* kappa-gallium oxide: HSE06 calculated min. direct gap 4.28 eV, calculated band gap with SOC 4.28 eV; vs experiment: smallest direct gap 4.9 eV (ε (κ)), band gap 4.9 eV (κ)